DFT results

Q: What does LDA give for rutile-type TiO2 with 1 S substituted for O per 8 formula units (stress-free, space group Cm, the ideal rutile cell's axes a ≤ b) (remark: the same calculation in r2SCAN+rVV10 missed its lab check; the cell is polar, so this may be a frozen ferroelectric's response; undoped rutile TiO2 comes out much too soft)?
A: The frequency of the a-polarised soft phonon is 89 1/cm, the polar soft-mode frequency ω_SM along b is 80 1/cm, the polar soft-mode frequency ω_SM along c is 108 1/cm, the fraction of the a-axis ionic permittivity due to the soft mode is 0.14, the Δε_soft/ε_ion along b is 0.11 and the fractional soft-mode contribution to ε_ion along c is 0.28.

Task: estimate the r²SCAN+rVV10 result for perovskite CaZrO3 ((110) film at -2% biaxial strain, space group Pnma, pseudocubic axes a ≤ b) (remark: this method missed its lab check; r2SCAN+rVV10 missed a lab check of how strain shifts anatase's soft mode).
Answer: frequency of the a-polarised soft phonon 199 1/cm, polar soft-mode frequency ω_SM along b 199 1/cm, polar soft-mode frequency ω_SM along c 107 1/cm, fraction of the a-axis ionic permittivity due to the soft mode 0.15, Δε_soft/ε_ion along b 0.15 and fractional soft-mode contribution to ε_ion along c 0.38

Task: estimate the r²SCAN+rVV10 result for anatase TiO2 with 4 interstitial H and 1 Ti vacancy in 8 formula units (lowest-energy configuration found, zero stress, space group P1, axes of the ideal anatase cell with a ≤ b) (remark: this method missed its lab check).
Answer: frequency of the a-polarised soft phonon 273 1/cm, polar soft-mode frequency ω_SM along b 147 1/cm, polar soft-mode frequency ω_SM along c 290 1/cm, fraction of the a-axis ionic permittivity due to the soft mode 0.15, Δε_soft/ε_ion along b 0.13 and fractional soft-mode contribution to ε_ion along c 0.11

Q: What does LDA give for perovskite SrTiO3 with 3 Sr replaced by Ba in a supercell of 4 formula units (lowest arrangement found, (001) film at +2% biaxial strain, space group Pmm2, pseudocubic axes a ≤ b) (remark: the same calculation in r2SCAN+rVV10 missed its lab check; for one orientation of the dopants; the cell is polar, so this may be a frozen ferroelectric's response; r2SCAN+rVV10 missed a lab check of how strain shifts anatase's soft mode; omits the quantum motion that keeps real SrTiO3 non-polar)?
A: The frequency of the a-polarised soft phonon is 81 1/cm, the polar soft-mode frequency ω_SM along b is 81 1/cm, the polar soft-mode frequency ω_SM along c is 132 1/cm, the fraction of the a-axis ionic permittivity due to the soft mode is 0.10, the Δε_soft/ε_ion along b is 0.10 and the fractional soft-mode contribution to ε_ion along c is 0.10.

Q: What does PBEsol give for a rutile (001) TiO2/ZrO2 SL (7 and 1 cation planes in turn, stress-free, space group Pmna, the ideal rutile cell's axes a ≤ b) (remark: the same calculation in r2SCAN+rVV10 missed its lab check; undoped rutile TiO2 comes out much too soft)?
A: The frequency of the a-polarised soft phonon is 46 1/cm, the polar soft-mode frequency ω_SM along b is 46 1/cm, the polar soft-mode frequency ω_SM along c is 65 1/cm, the fraction of the a-axis ionic permittivity due to the soft mode is 0.25, the Δε_soft/ε_ion along b is 0.25 and the fractional soft-mode contribution to ε_ion along c is 0.69.

Task: estimate the PBEsol result for perovskite SrTiO3 with 4 Sr replaced by Ba in a supercell of 8 formula units (one quasi-random cell, (001) film at -2% biaxial strain, space group P42mc, pseudocubic axes a ≤ b) (remark: the same calculation in r2SCAN+rVV10 missed its lab check; for one orientation of the dopants; the cell is polar, so this may be a frozen ferroelectric's response; r2SCAN+rVV10 missed a lab check of how strain shifts anatase's soft mode; omits the quantum motion that keeps real SrTiO3 non-polar).
Answer: frequency of the a-polarised soft phonon 145 1/cm, polar soft-mode frequency ω_SM along b 145 1/cm, polar soft-mode frequency ω_SM along c 153 1/cm, fraction of the a-axis ionic permittivity due to the soft mode 0.17, Δε_soft/ε_ion along b 0.17 and fractional soft-mode contribution to ε_ion along c 0.12

Q: What does PBEsol give for SrTiO3 (perovskite, 4 f.u. cell, 1 La in place of Sr, 1 Al in place of Ti) (zero-stress geometry in P1, lowest-energy atomic arrangement found, axes chosen so that a_pc ≤ b_pc ≤ c_pc) (remark: the same calculation in r2SCAN+rVV10 missed its lab check; functionals disagree on whether it's polar; the cell is polar, so this may be a frozen ferroelectric's response; omits the quantum motion that keeps real SrTiO3 non-polar)?
A: The frequency of the a-polarised soft phonon is 87 1/cm, the polar soft-mode frequency ω_SM along b is 87 1/cm, the polar soft-mode frequency ω_SM along c is 145 1/cm, the fraction of the a-axis ionic permittivity due to the soft mode is 0.23, the Δε_soft/ε_ion along b is 0.17 and the fractional soft-mode contribution to ε_ion along c is 0.18.

Q: What does r²SCAN+rVV10 give for (Sc, Cl) co-doped anatase TiO2 (1 Sc_Ti + 1 Cl_O in 8 f.u.) (lowest-energy configuration found, zero stress, space group P1, axes of the ideal anatase cell with a ≤ b) (remark: this method missed its lab check; functionals give different space groups; the cell is polar, so this may be a frozen ferroelectric's response)?
A: The frequency of the a-polarised soft phonon is 146 1/cm, the polar soft-mode frequency ω_SM along b is 46 1/cm, the polar soft-mode frequency ω_SM along c is 346 1/cm, the fraction of the a-axis ionic permittivity due to the soft mode is 0.26, the Δε_soft/ε_ion along b is 0.68 and the fractional soft-mode contribution to ε_ion along c is 0.29.